DFT results

We ran PBE+D3(BJ) on In₃Al₂GaN₆ [Cm] and found that its directionally averaged hole effective mass (harmonic mean) is 0.395 m0 and its enthalpy of mixing ΔH_mix from the Cm end members InGaN₂ and InAlN₂ is -5.407 meV per atom.
When a (110) slab of c-Si (5.8 Å layer with hydrogen surface passivation) is calculated with PBE, the CBM depth below vacuum is 3.4 eV.